Computed values

According to transition-state theory on HSE06-D3(BJ)//r2SCAN+rVV10 with a ωB97M-V cluster correction, the etch step (*O)SiCl3 + HCl(g) → *OH + SiCl4(g) (HCl breaking the last Si-O back bond; once the site has reacted with 2 HCl) on α-cristobalite SiO2 cut along the (101) plane and hydroxylated to 4.9 Q³ Si–OH groups per nm² (1.63 nm² cell) (remark: r2SCAN+rVV10 missed its lab check on barriers) has a log₁₀[r(1 Torr, 25 °C)/s⁻¹] for reaction from the gas phase (r per free site) of -24.0, a log₁₀[r(1 Torr, 250 °C)/s⁻¹] for reaction from the gas phase (r per free site) of -12.8, a log₁₀[r(1 Torr, 600 °C)/s⁻¹] for reaction from the gas phase (r per free site) of -6.8, a log10(k/s⁻¹) for barrier crossing from the adsorbed state at 25 °C of -21.9, a log10(k/s⁻¹) for barrier crossing from the adsorbed state at 250 °C of -7.5 and a log10(k/s⁻¹) for barrier crossing from the adsorbed state at 600 °C of 0.2.
According to transition-state theory on HSE06-D3(BJ)//r2SCAN+rVV10, the ligand transfer F* + SiHCl(CH3)2 → Cl* + SiHF(CH3)2, which hands Cl to a top Si atom (originally bonded to 3 N and 1 F) on (0001) surface of β-Si3N4 covered with 6.0 F/nm² and 6.0 NH/nm² (1.50 nm² cell) (remark: r2SCAN+rVV10 missed its lab check on barriers) has a log10 of the rate of passing over the activation barrier in s⁻¹ per available site, gas reactant at 1 Torr, 150 °C of -21.5, a log10 of the rate of passing over the activation barrier in s⁻¹ per available site, gas reactant at 1 Torr, 250 °C of -17.4, a log10 of the rate of passing over the activation barrier in s⁻¹ per available site, gas reactant at 1 Torr, 350 °C of -14.5, a log10(k/s⁻¹) from the adsorbed state at 150 °C of -15.7, a log10(k/s⁻¹) from the adsorbed state at 250 °C of -10.4 and a log10(k/s⁻¹) from the adsorbed state at 350 °C of -6.8.